{"formula": "CoGePtSi (100)", "sg": "P2_1", "case": "d_slab = 14.3 Å", "xc": "DFT (PBEsol)", "⟨dNN⟩ [Å]": 2.354, "slab thickness d between the centres of the outermost atoms [Å]": 12.68, "shortest interatomic distance d_min [Å]": 2.286}
{"formula": "rhombohedral Sb (0001)", "case": "d_slab = 11.0 Å", "xc": "r2SCAN meta-GGA", "⟨dNN⟩ [Å]": 2.929, "slab thickness d between the centres of the outermost atoms [Å]": 9.262, "shortest interatomic distance d_min [Å]": 2.924}
{"formula": "BiSb (11-20)", "sg": "R3m", "case": "d_slab = 11.1 Å", "xc": "DFT (PBEsol)", "⟨dNN⟩ [Å]": 2.908, "slab thickness d between the centres of the outermost atoms [Å]": 8.624, "shortest interatomic distance d_min [Å]": 2.815}
{"formula": "IPW", "sg": "P6_3mc", "case": "two-dimensional (2D) nanosheet, 1 monolayer", "xc": "PBE+D3(BJ)", "⟨dNN⟩ [Å]": 2.563, "geometric thickness (center to center of the outermost atoms) [Å]": 3.485, "lattice parameter a [Å]": 3.398}
{"formula": "AuCoGe2 (100)", "sg": "Pmn2_1", "case": "d_slab = 5.5 Å", "xc": "DFT (PBE)", "⟨dNN⟩ [Å]": 2.383, "slab thickness d between the centres of the outermost atoms [Å]": 4.163, "shortest interatomic distance d_min [Å]": 2.320}
{"formula": "NTa", "case": "(10-10) surface slab, around 8 angstroms thick, outermost tantalum swapped out for tungsten", "xc": "DFT (PBE)", "⟨dNN⟩ [Å]": 2.077, "geometric thickness (center to center of the outermost atoms) [Å]": 5.555, "distance from a substituent to the closest unsubstituted atom of the slab [Å]": 2.050}
{"formula": "ordered AlSe0.5S0.5", "sg": "R3m", "case": "two-dimensional (2D) nanosheet, 1 monolayer", "xc": "PBE+D3(BJ)", "⟨dNN⟩ [Å]": 2.384, "geometric thickness (center to center of the outermost atoms) [Å]": 4.820, "lattice parameter a [Å]": 3.638}
{"formula": "AlTh2", "case": "(101) surface slab, around 9 angstroms thick, outermost aluminum swapped out for indium", "xc": "DFT (PBEsol)", "⟨dNN⟩ [Å]": 3.064, "geometric thickness (center to center of the outermost atoms) [Å]": 7.351, "distance from a substituent to the closest unsubstituted atom of the slab [Å]": 3.105}
{"formula": "O2Si (010)", "sg": "Pna2_1", "case": "d_slab = 14.2 Å", "xc": "DFT (PBE)", "⟨dNN⟩ [Å]": 1.607, "slab thickness d between the centres of the outermost atoms [Å]": 13.29, "shortest interatomic distance d_min [Å]": 1.524}
{"formula": "Hf2PtCu", "case": "(110) film, about 9 Å thick, with Zn for the outermost Cu", "xc": "DFT (PBE)", "⟨dNN⟩ [Å]": 2.788, "geometric thickness (center to center of the outermost atoms) [Å]": 7.580, "distance from a substituent to the closest unsubstituted atom of the slab [Å]": 2.862}
{"formula": "Ge2Pd2Sr (100)", "sg": "I4/mmm", "case": "d_slab = 4.4 Å", "xc": "DFT (PBEsol)", "⟨dNN⟩ [Å]": 2.568, "slab thickness d between the centres of the outermost atoms [Å]": 2.524, "shortest interatomic distance d_min [Å]": 2.460}
{"formula": "PtNiGeSi", "sg": "P21/m", "case": "(010) surface, 3.5 Å film", "xc": "DFT (PBEsol)", "⟨dNN⟩ [Å]": 2.267, "slab thickness d between the centres of the outermost atoms [Å]": 3.158, "shortest interatomic distance d_min [Å]": 2.187}